Computed values

Formula	Symmetry	Case	Functional	Remark	Result	lab value
1T-TiS2	P-3m1	sheet, 2 layers	r²SCAN+D3(BJ)	-	cleaving energy 0.4 J/m^2	-
Sn2Ge3Te5	Cm	(010) surface, 4.3 Å film	r2SCAN	doubtful: it includes the strain energy of another functional's geometry	γ_surf 0.2 J/m^2	-
Ag3AsSe4	P-43m	S atom occupying a Se lattice site, substituted fraction x = 1/16	r²SCAN+SOC	-	electronic DOS in a window of about ±0.4 eV centered on the Fermi energy 0.374 states/eV per atom	-
Pd4S7Se	P3m1	-	r²SCAN+D3(BJ)	-	formation enthalpy -0.3 eV/atom	-
HgS2Zn	-	(11-20)-oriented slab, slab thickness of about 8 Å, indexed in the ordered cell, S atoms nearest the surface replaced with Se	PBEsol+D3(BJ)	-	electron affinity 4.3 eV	-
H2LiN	-	two-dimensional structure	LDA	-	ionisation energy 4.6 eV	-
Al3As4In2P	R3m	Mg atom occupying an In lattice site (site 2 of 2), substituted fraction x = 1/8	r2SCAN	doubtful: the moment doesn't fit the electron count, so bands are partly filled on this k-mesh	total spin moment per cell 0.556 μB; maximum local spin moment 0.061 μB	-
SrCaSiGeN2	Pm	-	LDA	doubtful: it includes the strain energy of another functional's geometry	enthalpy of mixing ΔH_mix from the P21/m end members SrCaGe2N2 and SrCaSi2N2 5.835 meV/atom	-
HfO2	Pca21	Pb atom occupying a Hf lattice site, substituted fraction x = 1/8	PBEsol	-	theoretical largest Eg near the Fermi energy 2.332 eV; theoretical energy gap between occupied and unoccupied states 2.332 eV	undoped HfO2 (phase not stated): band gap 5.8 eV
Ba5Sr4Ca4	P-1	neutral Ca vacancy (site 1 of 2), 26-atom cell	r²SCAN+D4	-	electronic DOS in a window of about ±0.4 eV centered on the Fermi energy 1.399 states/eV per atom	-
Bi2CaRa2	Cc	Sr atom occupying a Ra lattice site (5-fold site), substituted fraction x = 1/12	r2SCAN	-	theoretical largest Eg near the Fermi energy 0.969 eV; theoretical energy gap between occupied and unoccupied states 0.969 eV	-
Ge3Y5	P63/mcm	Sb atom occupying a Ge lattice site, substituted fraction x = 1/12	r²SCAN+SOC	-	electronic DOS in a window of about ±0.4 eV centered on the Fermi energy 0.551 states/eV per atom	-
Mg2MnS6Sc2	C2/m	-	PBEsol	-	theoretical E_gap 0.3 eV	-
Al4MgPd3Y2	P-4m2	neutral vacancy on the Pd sublattice (8-fold site), 40-atom supercell, referenced to the pure elements	vdW-DF-cx	doubtful: it includes the strain energy of another functional's geometry	defect formation enthalpy ΔHf 2.6 eV	-
Sc2AgGa2	P4/mbm	-	vdW-DF3-opt2	doubtful: it includes the strain energy of another functional's geometry	formation enthalpy -0.6 eV/atom	-
(11-20)-oriented Br2Li4NNa surface	R-3m	slab thickness = 5.7 Å	LDA	-	ionisation energy 3.7 eV	-
β-NaFeO2-type GeN2Zn	-	Ag atom occupying a Zn lattice site, substituted fraction x = 1/8	PBEsol	-	energy of substitution 3.6 eV	-
Ba2Au3CuAs4	C222	Li substituting for Au (5-fold site), 1 in 9	r²SCAN+SOC	-	electronic DOS in a window of about ±0.4 eV centered on the Fermi energy 0.356 states/eV per atom	-
MgCd3HgTe5	Cm	(010) surface, 6.9 Å film	r2SCAN	-	γ_surf 0.3 J/m^2	-
(11-20)-oriented CaZn surface	R-3m	slab thickness = 6.5 Å	r2SCAN	-	work function φ 3.2 eV	-
TaW3S2Se6	P3m1	Bi substituting for S (site 2 of 2), 1 in 6	r²SCAN+D3(BJ)	-	lattice parameter along the a axis 3.316 angstrom; lattice constant c 25.98 angstrom; doped-site bond distance d_avg, averaged over the 3 nearest neighbours 2.878 angstrom; change in average atomic volume 1.933 %	-
GeNiZr	P63mc	-	r2SCAN	-	formation enthalpy -0.8 eV/atom	-
MoV11	Immm	-	HSE06	doubtful: it includes the strain energy of another functional's geometry	formation enthalpy 0.0 eV/atom	-
Ge6SSeTe4	P3m1	Cl atom occupying a S lattice site, substituted fraction x = 1/4	r²SCAN+rVV10	-	lattice parameter along the a axis 4.095 angstrom; lattice constant c 21.20 angstrom; doped-site bond distance d_avg, averaged over the 3 nearest neighbours 2.883 angstrom; change in average atomic volume 0.957 %	-